PET-OMat-S (machine-learned potential) gives a Tl atom occupying a Cd lattice site (Tl_{Cd}) (site 2 of 4) in ordered CdS0.75Te0.25 [Pm] (site fraction 1/16) a substitutional energy of 1.08 eV.

r²SCAN gives a neutral Se antisite on the S site (Se_{S}) (next to 4 Cd) in Cd3Zn3S2Se4 [P3m1] (48-atom simulation cell, with respect to the elemental phases) a formation energy of 0.22 eV.

MS1 predicts that a (11-20) film of Ti2InN (about 9 Å thick (on the ordered crystal's own axes)) has a density of states N(E) averaged over approximately EF ± 0.2 eV of 0.512 states/eV per atom.

r²SCAN predicts that a neutral Nb antisite on the Al site (Nb_{Al}) in NbCo9Al2 [P4/mmm] (supercell size: 48 atoms) has a density of states N(E) averaged over approximately EF ± 0.4 eV of 0.800 states/eV per atom, a degree of spin polarisation around EF of -69.88 %, a total spin magnetic moment of the cell of 38.21 Bohr magnetons and a largest local magnetic moment (spin contribution) of 1.602 Bohr magnetons.

LAK gives Rb3K3Cd6As5P [P31m] (remark: doubtful: it includes the strain energy of another functional's geometry) a formation energy per atom of -0.52 eV atom⁻¹.

PBEsol gives La2Ru3Fe [R-3m] a density of states N(E) averaged over approximately EF ± 0.4 eV of 1.169 states/eV per atom, a degree of spin polarisation around EF of -19.35 % and a largest local magnetic moment (spin contribution) of 2.376 Bohr magnetons.

HSE06 gives PbMgAsO4Cl [C2/c] a calculated band-gap energy of 4.35 eV.

vdW-DF3-opt2 gives a (11-20)-oriented surface of PdGaO2 [R-3m] (film 7.3 angstroms in thickness) a density of states N(E) averaged over approximately EF ± 0.2 eV of 0.176 states/eV per atom.

HISS gives a (11-20)-oriented surface of Mg3Ga [P-6m2] (film 6.4 angstroms in thickness) (remark: doubtful) a work function of 3.55 eV.

r2SCAN+SOC gives a neutral Cu-site vacancy (V_{Cu}) (site 3 of 5) in AuCu5Sn5Bi [P1] (supercell size: 24 atoms) a density of states N(E) averaged over approximately EF ± 0.4 eV of 0.374 states/eV per atom.

HSE06 gives SrNiAl2 [R-3m] a density of states N(E) averaged over approximately EF ± 0.2 eV of 0.598 states/eV per atom and an average electron speed at the Fermi level of 5.003 10⁵ m/s.

PBEsol+DMFT gives a Li atom occupying a Cu lattice site (Li_{Cu}) (site 1 of 2) in Ba2YCu4O8 (Y124) (25% Li doping) a largest paramagnetic-state d-shell local moment at long times of 0.370 Bohr magnetons and a max. instantaneous d moment of 0.948 Bohr magnetons.